Computed values

water interstitial (H2O or 2 OH) in a-InGaZnO4 (quench rate 270 K ps⁻¹), at a site beside a void where it rests at charge 0 as two hydroxyls, with O bonded to Ga at 2.04 Å, In at 2.15 Å, In at 2.27 Å, and O bonded to Zn at 2.00 Å, In at 2.22 Å, In at 2.35 Å
functional: DD-PBE0
remark: a learned potential made the glass; not checked against measurements, and a related check on crystals missed; one site in one model
E(2 OH) − E(intact molecule): -0.31 eV